Calculated properties

According to SCAN+rVV10, ordered Hg0.4Mg0.6S0.2Se0.8 (space group R3m) (remark: doubtful: it includes the strain energy of another functional's geometry) has a formation energy from the elements of -0.94 eV per atom. At the HSE06 level, CaPtO3 (space group P6322) shows a formation energy from the elements of -1.58 eV per atom. According to MACE-MPA-0 (machine-learned potential), Ti2CrIr2CuGa2 (space group Fmm2) has a formation energy from the elements of -0.48 eV per atom. At the HSE06+D3(BJ) level, ordered Zr0.25Ti0.75S2 (space group R-3m) shows a formation energy from the elements of -1.62 eV per atom. At the SevenNet-0 (machine-learned potential) level, SnSO3 (space group P21/m) shows a formation energy from the elements of -1.24 eV per atom. At the r2SCAN level, Ca3In2As4 (space group C2/m) shows a formation energy from the elements of -0.93 eV per atom. At the r2SCAN level, LaNiRhSn2 (space group P4/nmm) shows a formation energy from the elements of -0.72 eV per atom. At the PET-MAD-S 1.6 (machine-learned potential) level, InGeTe2 (space group Imma) shows a formation energy from the elements of -0.20 eV per atom. According to vdW-DF-C09, BaZn2As2 (space group P-3m1) has a formation energy from the elements of -0.65 eV per atom. At the HSE06 level, Ni2PdCuIn8 (space group P422) shows a formation energy from the elements of -0.24 eV per atom. According to HSE06, ordered ScSe0.2Te0.8 (space group R-3m) has a formation energy from the elements of -1.34 eV per atom. According to PBEsol, In2Al2NP3 (space group P3m1) has a formation energy from the elements of -0.20 eV per atom. At the PBEsol level, Mn3Sn2Se2 (space group R-3m) shows a formation energy from the elements of -0.25 eV per atom. According to r2SCAN, Ba2SnTe3 (space group C2/c) has a formation energy from the elements of -1.46 eV per atom. According to PBEsol, Cr2BiTe6 (space group P-31m) has a formation energy from the elements of -0.10 eV per atom. According to r²SCAN-L, Ta3Nb4Ir6 (space group R-3m) (remark: doubtful: it includes the strain energy of another functional's geometry) has a formation energy from the elements of -0.53 eV per atom.